Compound & Symmetry & Case & Theory & Remark & E_surf [J m⁻²] & measured \\
\hline
rock-salt InN(001) surface & - & film thickness 14.0 Å & DFT (PBE) & doubtful: it includes the strain energy of another functional's geometry & 0.7 & - \\
wurtzite BN(11-20) surface & - & film thickness 3.8 Å & WC & doubtful: it includes the strain energy of another functional's geometry & 3.1 & - \\
CrFeB2(010) surface & No. 26 & film thickness 12.2 Å & PET-OMat-S (machine-learned potential) & - & 3.1 & - \\
rutile HfO2(100) surface & - & film thickness 4.8 Å & DFT (PBEsol) & - & 1.3 & - \\
In3Ga2P2As3 & R3m & (11-20) surface, 8.2 Å film & r2SCAN meta-GGA & - & 0.6 & - \\
PbSn3O8(010) surface & No. 65 & film thickness 3.4 Å & DFT (PBEsol) & - & 1.3 & - \\
L10 FeNi & P4/mmm & (110) surface, 8.7 Å film & MACE-MPA-0 (machine-learned potential) & - & 2.6 & - \\
Co & Fm-3m & (001) surface, 15.6 Å film & PW91 & doubtful: it includes the strain energy of another functional's geometry & 2.8 & Co (Fm-3m): mean surface energy 2.282 J/m² (high temperature, near melting point) \\
ordered Hf0.75Ti0.25C(11-20) surface & No. 166 & film thickness 8.0 Å & SevenNet-l3i5 (machine-learned potential) & - & 3.2 & - \\
SrAlSi(11-20) surface & No. 187 & film thickness 8.5 Å & WC & doubtful: it includes the strain energy of another functional's geometry & 1.0 & - \\
ZnPt(001) surface & No. 198 & film thickness 4.9 Å & PET-OMat-S (machine-learned potential) & - & 1.1 & - \\
ordered TaW1.5Mo0.5(010) surface & No. 35 & film thickness 4.5 Å & PET-OMat-S (machine-learned potential) & - & 2.7 & - \\
Fe2CoNiB2(110) surface & No. 42 & film thickness 7.2 Å & MACE-MPA-0 (machine-learned potential) & - & 2.7 & - \\
rock-salt YN & Fm-3m & (110) surface, 6.9 Å film & PET-MAD-S 1.6 (machine-learned potential) & - & 2.2 & - \\
CaPd2As2(100) surface & No. 139 & film thickness 6.4 Å & PET-MAD-S 1.6 (machine-learned potential) & - & 0.8 & - \\
CoPtSi4(101) surface & No. 123 & film thickness 12.8 Å & DFT-LDA & doubtful: it includes the strain energy of another functional's geometry & 1.3 & - \\